formula & space group & case & method & remark & result \\
\hline
gaseous P(NH2)2 & - & name: diamidophosphorus & binary-encounter-Bethe (BEB) theory on G0W0 levels//ωB97X-D3(BJ) & this method missed its lab check & maximum total ionisation cross section by electron impact 9.69 Å² \\
Si$_{2}$CN$_{4}$ & Aea2, no. 41 & ruthenium substitutional on silicon (RuSi) & HSE06 hybrid DFT & the carriers may be the host's own; a charge may not be stable; a further charge may be stable & lowest stable charge state q -3 e \\
[Sb(H$_{3}$SiO$_{4}$)(OH)$_{2}$] in aqueous solution & - & trigonal pyramidal, singlet, ligand bound by 1 O, protonated at O ×3; ligand, in any protonation state: silicate & ωB97M-V/SMD//B3LYP-D4 with no outer waters & - & Sb-O(ligand) bond order (Wiberg) 0.65; Wiberg bond index (WBI) between Sb and the hydroxo ligand 0.70 \\
(Si, Ce):Hf$_{0.5}$Zr$_{0.5}$O$_{2}$, antipolar orthorhombic Pbca, Si/(all cations) = 3.12%, Ce/(all cations) = 3.12% & - & 0 GPa, Hf$_{15}$Zr$_{15}$SiCeO$_{64}$ quasirandom supercell, single configuration & GGA-PBEsol & not checked against measurements & ΔE relative to the polar Pca2_1 phase 4.7 meV per formula unit \\
a-InGaZnO (In:Ga:Zn = 2:3:1) & - & O atom (bonded to 3 In and 1 Zn; 3.06 Å from the defect) at an O vacancy (charge 0; the missing O was bonded to 2 In and 2 Ga; nearest metals Ga at 1.6 Å, In at 1.8 Å, In at 2.5 Å, Ga at 2.8 Å and Zn at 2.9 Å) & HSE06 on r2SCAN geometries & such values missed their lab check; a learned potential made the glass & ¹⁷O quadrupolar coupling constant C_Q 3.16 MHz \\
hydroxylated ($\bar{1}$11) surface of monoclinic ZrO$_{2}$ with 4.5 bridging OH groups per nm² & - & surface Zr atom (bonded to 6 O, and to O of the adsorbate; 1.2 Å below the adsorbate-free surface's top heavy atom) beside the adsorbed product of the step (O)2Zr(NEtMe)2* + H2O → (O)2Zr(NEtMe)(OH)* + HNEtMe (earlier: Zr(NEtMe)4 binds at O-H and loses NEtMe as HNEtMe, then the grafted group loses NEtMe as HNEtMe to another O-H), areal coverage of 0.75 per square nanometer & r2SCAN+rVV10 & the product may have lower forms & distance from Zr to its nearest bonded O neighbour 2.08 angstrom; maximum Zr–O bond length 2.29 angstrom; r(Zr_surf–O_ads) 2.21 angstrom \\
one B atom on suspended single-layer hexagonal BN containing a one-ring (six-atom) vacancy with 6 edge atoms each passivated by a single H & - & atom at the site where it lands & r2SCAN+rVV10 & - & guest–midplane distance 1.60 angstrom; partial charge on B (Bader) 0.35 e; magnetic moment on B within the projector augmented-wave sphere 0.34 μB; minimum interatomic distance d$_{min}$ between guest boron and the sheet's nitrogen 1.55 angstrom; shortest distance from the guest B to the sheet's B 1.69 Å; maximum atomic displacement Δr$_{max}$ within the membrane 0.85 angstrom \\
HfZrO$_{4}$ & Pc, no. 7 & fluorine-strontium pair (FO–SrHf), polar orthorhombic phase, Hf and Zr in alternate (001) planes, charge 0, spin 1/2, on the O site with 2 Hf and 1 Zr at a mean 2.11 Å, about C1 symmetry, nucleus: Zr with 7 O at 2.06 to 2.21 Å, 3.18 Å from the atom with the most spin & PBEsol on HSE06 geometries & this charge is never the stable one; the defect's images may have set the spin's place; the isotropic part is numerically unsure by about 3 MHz; the isotropic part lacks core polarization & ⁹¹Zr isotropic hyperfine coupling constant 4.99 MHz \\
zinc-blende InP & F-43m & interstitial Ni, charge +1, 1 unpaired electron, no free-carrier scattering & r2SCAN + T-matrix and Boltzmann transport & this method missed its lab check on dopants that give free carriers; the defect's scattering is probably a little low; leaves out scattering by the defect's spin or reorientation & defect concentration for a 10% reduction in lattice thermal conductivity at room temperature 3.2e+18 cm^-3; defect concentration for a 50% reduction in lattice thermal conductivity at room temperature 5e+19 cm^-3 \\
4H-SiC & - & gallium-oxygen pair (GaSi–OC), charge-state-specific ground-state geometry & HSE06 hybrid DFT & not checked against measurements & lowest principal elastic dipole moment at charge 0 (positive sign: defect expands the lattice) 3.4 eV; intermediate eigenvalue of the elastic dipole tensor in charge state 0 (positive for lattice expansion) 4.3 eV; largest principal value of the elastic dipole tensor in charge state 0 (positive for lattice expansion) 14.0 eV \\
unpassivated AlN(10$\bar{1}$0) surface & - & reaction SiH3(NiPr2) → SiH3* + NiPr2* (dissociative adsorption), periodic surface cell, 0.93 nm² & rev-vdW-DF2//r2SCAN+rVV10 & not checked against measurements & reactant adsorption energy (negative if bound) -1.43 eV; reaction energy with the separated reactants as the zero of energy, to the product -2.00 eV; energy of the product at the best site found, relative to the separated reactants -2.79 eV \\
Mo$_{2}$C & Pbcn, no. 60 & sodium interstitial ($\mathrm{Na_{i}}$) & optB86b-vdW on r2SCAN geometries & not checked against measurements & heat of solution of Na from bulk sodium 6.42 eV \\
bixbyite In$_{2}$O$_{3}$ & - & molybdenum-vacancy pair (MoIn–VIn), charge +1, spin 1/2, on the In site with 6 O at a mean 2.18 Å and the In site with 6 O at a mean 2.19 Å, about C1 symmetry, nucleus: O with 4 In at 2.16 to 2.22 Å, 2.66 Å from the atom with the most spin & r2SCAN on HSE06 geometries & this charge is never the stable one; in a test radical the isotropic part was over 25% off the all-electron value & a$_{iso}$(¹⁷O) -8.91 MHz; axial component of the ¹⁷O hyperfine tensor, (A∥ − A$_{iso}$)/2 -13.2 MHz \\
reaction Pt(CH3)3(Cp)* → Pt(cyclo[CCHCHCHCH])(CH3)3* + H* on Si-terminated PtSi(011) (axes b < a < c) precovered with 3.8 N(CH3)2 per nm² & - & cell cross-section 1.58 nm^2 & harmonic transition-state theory on optB88-vdW//rev-vdW-DF2 & the same calculation in rev-vdW-DF2 missed its lab check on clean surfaces' barriers; may be too fast, as any rise to the separated fragments isn't counted & log10 of the rate constant of the forward reaction in s⁻¹ at 200 °C 2.3; log10 of the rate constant of the forward reaction in s⁻¹ at 300 °C 4.0; log10 of the rate constant of the forward reaction in s⁻¹ at 400 °C 5.1; log10(reaction probability per collision from the gas) at 300 °C, site blocking by the layer ignored -8.3 \\
I elimination, SiI$_{3}$OCH(CH$_{2}$N(CH$_{3}$)$_{2}$)(CH$_{3}$)* → SiI$_{2}$OCH(CH$_{2}$N(CH$_{3}$)$_{2}$)(CH$_{3}$)* + I*, on Ni/Si-terminated NiSi(010) (b < a < c axis convention) & - & - & r2SCAN+rVV10//rev-vdW-DF2 & not checked against measurements; the surface itself rearranges & ΔE$_{rxn}$ (species adsorbed separately) -1.89 eV \\
monoclinic HfO$_{2}$ & P2$_{1}$/c, no. 14 & tungsten interstitial ($\mathrm{W_{i}}$), net magnetization 0 μB (q = +4), 1 μB (q = +3) & HSE06 hybrid DFT & the spin is unsure; a lower electronic state was found; an unsure charge correction; the host also self-traps holes; such values missed their lab check & emission FWHM at 0 K for hole capture in charge state +3 0.50 eV \\